DFT results

KNaLiAs (space group P63mc) was studied in r2SCAN, where its density equals 2.17 g/cm³, its energy above competing phases equals 41 meV/atom and its cohesive energy equals 2.18 eV/atom. Experimentally, BeO (P42/mnm) has a density of 2.69 g/cm³ (beta, tetragonal). Experimentally, BeO (P63mc) has a cohesive energy of 282.8 kcal/mol. beta-BeO was studied in r2SCAN, where its density equals 2.92 g/cm³, its energy above competing phases equals 15 meV/atom and its cohesive energy equals 6.28 eV/atom. Within r2SCAN+rVV10, Zn2SbAs (space group Pca21) is found to have a density of 6.32 g/cm³, an energy above competing phases of 28 meV/atom and a cohesive energy of 2.42 eV/atom. AgAlMg2S4 (space group Pmn2_1, No. 31) was studied in r2SCAN, where its density equals 2.94 g/cm³, its energy above competing phases equals 7 meV/atom and its cohesive energy equals 4.00 eV/atom. Within r2SCAN, Cd3Te16Tl8Zn9 (space group P2, No. 3) is found to have a density of 6.97 g/cm³, an energy above competing phases of 41 meV/atom and a cohesive energy of 2.39 eV/atom. Bi8Se (space group P-3m1, No. 164) was studied in r2SCAN+rVV10, where its density equals 9.85 g/cm³, its energy above competing phases equals 90 meV/atom, its cohesive energy equals 2.55 eV/atom and its states at Fermi level equals 0.77 per eV per atom. Zn2PN3 (space group Cmc21) was studied in r2SCAN+rVV10, where its density equals 5.44 g/cm³, its energy above competing phases equals -207 meV/atom and its cohesive energy equals 4.15 eV/atom. In experiments on GeP (tetragonal high-pressure phase (distorted NaCl), quenched, I4mm), the density is 4.9 g/cm³ (X-ray density). Within r2SCAN, GeP (space group Fm-3m, No. 225) is found to have a density of 5.04 g/cm³, an energy above competing phases of 180 meV/atom, a cohesive energy of 3.48 eV/atom and a states at Fermi level of 0.26 per eV per atom. Within r2SCAN, LiN4Ti3 (space group Cmmm, No. 65) is found to have a density of 4.63 g/cm³, an energy above competing phases of 17 meV/atom, a cohesive energy of 6.07 eV/atom and a states at Fermi level of 0.18 per eV per atom. Within r2SCAN+rVV10, Ga8Se5Te7 (space group P1, No. 1) is found to have a density of 5.35 g/cm³. InPSSi (space group Pmn2_1, No. 31) was studied in r2SCAN+rVV10, where its density equals 3.64 g/cm³, its energy above competing phases equals 110 meV/atom and its cohesive energy equals 3.87 eV/atom. Mn2O3Zn (space group Imm2, No. 44) was studied in r2SCAN+U, where its density equals 4.84 g/cm³ and its energy above competing phases equals 16 meV/atom. Within r2SCAN, InNaTe4Zn2 (space group Pmn2_1, No. 31) is found to have a density of 4.88 g/cm³, an energy above competing phases of 35 meV/atom and a cohesive energy of 2.56 eV/atom. Experimentally, HgPo (halite type, Fm-3m) has a density of 11.1 g/cm³. Within r2SCAN+rVV10, HgPo (space group Pnnm) is found to have a density of 9.58 g/cm³, an energy above competing phases of 15 meV/atom and a states at Fermi level of 0.02 per eV per atom. Within r2SCAN+rVV10, Ba2Sn (space group Pnma) is found to have a density of 5.04 g/cm³, an energy above competing phases of -63 meV/atom and a cohesive energy of 3.43 eV/atom. N2TiZn (space group P3m1, No. 156) was studied in r2SCAN, where its density equals 5.54 g/cm³, its energy above competing phases equals 44 meV/atom and its cohesive energy equals 4.95 eV/atom. Ni3PdSi4 (space group Pm, No. 6) was studied in r2SCAN, where its density equals 6.48 g/cm³, its energy above competing phases equals 33 meV/atom, its cohesive energy equals 5.05 eV/atom and its states at Fermi level equals 0.26 per eV per atom. Within r2SCAN+rVV10, AlGaZn2 (space group R-3m, No. 166) is found to have a density of 6.13 g/cm³, an energy above competing phases of 60 meV/atom, a cohesive energy of 2.48 eV/atom and a states at Fermi level of 0.36 per eV per atom. Within r2SCAN+rVV10, 2H-GeSi is found to have a density of 3.95 g/cm³, an energy above competing phases of 29 meV/atom and a cohesive energy of 4.41 eV/atom. Within r2SCAN+rVV10, Mg2Zr3N5 (space group C2/m) is found to have a density of 5.68 g/cm³, an energy above competing phases of 12 meV/atom, a cohesive energy of 6.30 eV/atom and a states at Fermi level of 0.14 per eV per atom. Within r2SCAN+rVV10, Bi3In (space group P4/nmm, No. 129) is found to have a density of 8.86 g/cm³, an energy above competing phases of 88 meV/atom, a cohesive energy of 2.50 eV/atom and a states at Fermi level of 0.42 per eV per atom. CdCsRbSnTe4 (space group I222, No. 23) was studied in r2SCAN+rVV10, where its density equals 5.32 g/cm³, its energy above competing phases equals 4 meV/atom and its cohesive energy equals 2.86 eV/atom. As3PSn3 (space group I2_13, No. 199) was studied in r2SCAN+rVV10, where its density equals 5.41 g/cm³, its energy above competing phases equals 39 meV/atom and its cohesive energy equals 3.35 eV/atom. Within r2SCAN, Li5S5U (space group C2/m, No. 12) is found to have a density of 3.26 g/cm³, an energy above competing phases of 29 meV/atom and a cohesive energy of 4.10 eV/atom. B2GeMo4V (space group I4/mcm, No. 140) was studied in r2SCAN, where its density equals 8.79 g/cm³, its energy above competing phases equals -12 meV/atom, its cohesive energy equals 5.87 eV/atom and its states at Fermi level equals 0.55 per eV per atom. Cl20S30Sn20Te9 (space group P1, No. 1) was studied in r2SCAN+rVV10, where its density equals 3.85 g/cm³, its energy above competing phases equals 29 meV/atom and its cohesive energy equals 3.31 eV/atom. Within r2SCAN, Be2Se4Si (space group I-42m, No. 121) is found to have a density of 4.24 g/cm³, an energy above competing phases of 42 meV/atom and a cohesive energy of 3.92 eV/atom. Within r2SCAN, HfN2Zr (space group P6_3/mmc, No. 194) is found to have a density of 10.41 g/cm³, an energy above competing phases of -34 meV/atom, a cohesive energy of 7.40 eV/atom and a states at Fermi level of 0.06 per eV per atom. Cd3MgTe8 (space group R-3, No. 148) was studied in r2SCAN+rVV10, where its density equals 6.30 g/cm³, its energy above competing phases equals 31 meV/atom and its cohesive energy equals 2.54 eV/atom. As measured, O3Ti2 (hexagonal, R-3c) has a density of 4.6 g/cm³ (theoretical density). Within r2SCAN+U, O3Ti2 (space group Pbca, No. 61) is found to have a density of 4.47 g/cm³ and an energy above competing phases of 23 meV/atom. Experiment gives F4Ge (phase not stated) a density of 3.148 g/cm³ (78 K). F4Ge (space group I4/mmm, No. 139) was studied in optB86b-vdW, where its density equals 4.10 g/cm³ and its energy above competing phases equals 26 meV/atom. Within r2SCAN+rVV10, HfO8W2 (space group Cmmm, No. 65) is found to have a density of 7.05 g/cm³, an energy above competing phases of 306 meV/atom, a cohesive energy of 6.65 eV/atom and a states at Fermi level of 0.17 per eV per atom.